Task: estimate the r²SCAN result for AlCa2Rh4Si3 (#115).
Answer: unscreened Drude plasma frequency ħω_p 4.18 eV, minimum unscreened plasma energy over polarizations 3.45 eV, lowest-energy plasmon 17.18 eV, plasmonic figure of merit −ε′/ε″ at 633 nm 0.51, solar absorptance αs (opaque) 37 % and daylight transmission at 10 nm thickness 33 %